Calculated properties

Compound & Space group & Method & Result \\
\hline
Bi$_{3}$CoO$_{7}$ & Ama2 & r2SCAN+U & electron band mass 1.70 m0 \\
CuSbF$_{6}$ & P$\bar{3}$1c & r²SCAN & mean atomic volume 14.1 Å³ per atom \\
Cd(BF$_{4}$)F & C2/c & r²SCAN & mean atomic volume 14.3 Å³ per atom \\
Cs$_{2}$NaFeH$_{6}$ & P$\bar{3}$m1 & r2SCAN shifted to the HSE06 gap & refractive index n (λ → ∞) 1.66; high-frequency dielectric constant 2.74; RI at 589 nm 1.69; zero-frequency electronic birefringence Δn(0) 0.019; birefringence value (Δn) at λ = 589 nm 0.020; Abbe number 31 \\